Computed values

formula & space group & case & theory & remark & result \\
\hline
Sn$_{5}$S$_{6}$Se$_{4}$ & P$\bar{3}$m1 & neutral Se-site vacancy (VSe) (site 2 of 2), periodic cell with 45 atoms & r2SCAN+D3(BJ) & - & mean outward shift of the defect site's first shell of neighbours 0.032 Å; largest shift of a host atom 0.604 Å \\
Ir$_{2}$AuZn$_{3}$ & Cmmm & neutral Zn antisite on the Ir site (ZnIr), periodic cell with 24 atoms & r²SCAN & doubtful: the result may have an error that comes from the set-up or the analysis & mean outward shift of the defect site's first shell of neighbours 0.004 Å \\
CdS & P1 & neutral Cd-site vacancy (VCd) (site 3 of 6), periodic cell with 36 atoms & GGA-PBEsol & - & mean outward shift of the defect site's first shell of neighbours -0.123 Å; largest shift of a host atom 0.174 Å \\
Mg$_{2}$FeTaO$_{6}$ & R3 & neutral Ta antisite on the Fe site (TaFe), periodic cell with 40 atoms & r²SCAN & not the ground state & mean outward shift of the defect site's first shell of neighbours -0.055 Å; largest shift of a host atom 0.202 Å \\
HfGe$_{4}$SiN$_{8}$ & R3m & neutral Ge-site vacancy (VGe) (6-fold site), periodic cell with 28 atoms & GGA-PBEsol & - & mean outward shift of the defect site's first shell of neighbours 0.097 Å; largest shift of a host atom 0.428 Å \\
MgPd$_{2}$Zn & I4/mmm & neutral Mg-site vacancy (VMg), periodic cell with 32 atoms & r²SCAN & - & mean outward shift of the defect site's first shell of neighbours -0.051 Å; largest shift of a host atom 0.056 Å \\
TaRu2Fe & Fm-3m & neutral Ru-on-Ta antisite, 32-atom cell & r²SCAN & - & mean outward shift of the defect site's first shell of neighbours -0.013 Å; largest shift of a host atom 0.017 Å \\
Ti4C3Bi & R-3m & neutral Bi vacancy, 32-atom cell & r²SCAN & - & mean outward shift of the defect site's first shell of neighbours -0.022 Å; largest shift of a host atom 0.058 Å \\